With r²SCAN, we obtain for Ag3Al4(10-11) surface (R-3m) (7.6 Å slab) a near-Fermi-level density of states (DOS, window half-width ≈ 0.2 eV) of 0.353 states/eV per atom.
Calculations on antimony at the tantalum position (SbTa) in TaSi2 (tantalum disilicide) (P3_212) (substitution level 1/9) with HISS yield a near-Fermi-level density of states (DOS, window half-width ≈ 0.4 eV) of 0.234 states/eV per atom.
Calculations on Ti4Ir2Co (R-3m) with r²SCAN yield a unit-cell edge length a of 4.304 angstrom, a c-axis length of 20.83 angstrom, a calculated density of 9.465 g/cm^3, a nearest-neighbor distance averaged over all atoms of 2.605 angstrom and a shortest interatomic distance of 2.596 angstrom.
With AM05, we obtain for Ti4CuTe8 (F-43m) a near-Fermi-level density of states (DOS, window half-width ≈ 0.4 eV) of 0.732 states/eV per atom.